Crystal & Case & Theory & Remark & Removal energy (at the easiest site found, with any ligands taken from the surface) [eV] \\
\hline
Ge(100)-(2×1):Cl (one Cl per dimer atom) with 0.8 O per nm² adsorbed & removal of one surface atom as GeO(g), 1.28 nm² cell & RPBE//r2SCAN+rVV10 & not checked against measurements; a rebuilt layer, which a real surface needn't reach; an upper bound & 2.31 \\